Calculated properties

the reaction CHNH* → CNH* + H* on Mo(321) by RPBE//rev-vdW-DF2 → activation barrier from the adsorbed reactant 0.61 eV
reaction Ru(PhEt)* → Ru* + PhEt* on Ru(10-15), PhEt: ethylbenzene by r2SCAN+rVV10//rev-vdW-DF2 (remark: the same calculation in rev-vdW-DF2 missed its lab check; the barrier may be too low, as DFT didn't follow the whole path) → activation barrier from the adsorbed reactant 1.07 eV